First-principles data

BiAgCa2Te4 in P2/m, monoclinic by PET-MAD-S 1.6 (machine-learned potential) -> atomic volume 31.5 Å³ per atom
Al4CoTi2 in Cm, monoclinic by PET-OMat-S (machine-learned potential) (remark: without LO-TO splitting) -> top zone-centre optical mode 342 cm^-1